GGA-PBEsol gives Cu3ClI2 [Imm2] (remark: doubtful) an ε<sub>∞</sub> (isotropic average) of 6.449 and a long-wavelength refractive index n<sub>∞</sub> averaged over polarisation directions of 2.539. GGA-PBEsol predicts that Rb<sub>2</sub>Sn<sub>2</sub>SbBi [P3m1] (remark: doubtful) has an ε<sub>∞</sub> (isotropic average) of 14.56 and a long-wavelength refractive index n<sub>∞</sub> averaged over polarisation directions of 3.816.